Simulation summary

crystal & space group & functional & result \\
\hline
Fe1 K4 P2 S8 & P-1 & r2SCAN+rVV10 & N$_{v}$ at 300 K 4.2e+20 cm⁻³; splitting between the top valence band and the next same-spin band 0.02 eV; separation of the valence-band edges of the two spin channels 0.66 eV \\
pyrochlore Ce$_{2}$Ti$_{2}$O$_{7}$ & - & r2SCAN+U & N$_{v}$ at 300 K 1.2e+21 cm⁻³; splitting between the top valence band and the next same-spin band 0.00 eV; separation of the valence-band edges of the two spin channels 2.67 eV \\
Ba1 Cr2 Ni1 O8 & R-3 & r2SCAN+U & N$_{v}$ at 300 K 6.5e+20 cm⁻³; splitting between the top valence band and the next same-spin band 0.04 eV; separation of the valence-band edges of the two spin channels 0.39 eV \\
SrPuO2(SeO3)2 & P-1 & DFT (r2SCAN) & N$_{v}$ at 300 K 4e+20 cm⁻³; splitting between the top valence band and the next same-spin band 0.00 eV; separation of the valence-band edges of the two spin channels 0.05 eV \\
CsEuBr3 & Pnma & r2SCAN+rVV10 & N$_{v}$ at 300 K 1.7e+21 cm⁻³; splitting between the top valence band and the next same-spin band 0.00 eV \\
C12H8Br2N4Ni & P-1 & r2SCAN+rVV10 & N$_{v}$ at 300 K 8.3e+19 cm⁻³; splitting between the top valence band and the next same-spin band 0.11 eV; separation of the valence-band edges of the two spin channels 0.08 eV \\
F6 Gd1 Na1 Tl2 & I4/m & DFT (r2SCAN) & N$_{v}$ at 300 K 5.3e+20 cm⁻³; splitting between the top valence band and the next same-spin band 0.00 eV; separation of the valence-band edges of the two spin channels 0.01 eV \\
Cu1 F6 Fe1 Ni1 & P4$_{2}$nm & r2SCAN+U & N$_{v}$ at 300 K 1.1e+21 cm⁻³; splitting between the top valence band and the next same-spin band 0.00 eV; separation of the valence-band edges of the two spin channels 1.22 eV \\
C$_{20}$H$_{32}$Cl$_{2}$CuN$_{4}$O$_{12}$ & P-1 & r2SCAN+rVV10 & N$_{v}$ at 300 K 5.2e+20 cm⁻³; splitting between the top valence band and the next same-spin band 0.08 eV; separation of the valence-band edges of the two spin channels 0.12 eV \\
Fe1 O8 P2 Zn2 & P-1 & r2SCAN+U & N$_{v}$ at 300 K 1.5e+21 cm⁻³; splitting between the top valence band and the next same-spin band 1.68 eV; separation of the valence-band edges of the two spin channels 1.25 eV \\
As2 O8 Pu1 Tl1 & C2/m & DFT (r2SCAN) & N$_{v}$ at 300 K 2.1e+20 cm⁻³; splitting between the top valence band and the next same-spin band 0.22 eV; separation of the valence-band edges of the two spin channels 0.09 eV \\
Ce1 K3 O9 Pu2 & Cm & DFT (r2SCAN) & N$_{v}$ at 300 K 6.1e+20 cm⁻³; splitting between the top valence band and the next same-spin band 0.22 eV; separation of the valence-band edges of the two spin channels 1.12 eV \\